Computed values

DFT-PBEsol run on SrLa2S2F4 [I4/mmm] finished: heat of formation = -3.43 eV atom⁻¹
DFT-r2SCAN run on Cr2FeGaN [No. 123] (remark: doubtful) finished: heat of formation = -0.17 eV atom⁻¹
DFT-r2SCAN run on TaTiCo3Al3 [Pmm2] (remark: doubtful: the cells may be in different spin or electronic states, so their differences needn't come from the stated change) finished: heat of formation = -0.18 eV atom⁻¹
DFT-PBEsol run on ordered ZnS0.625Se0.25Te0.125 [No. 156] finished: heat of formation = -0.69 eV atom⁻¹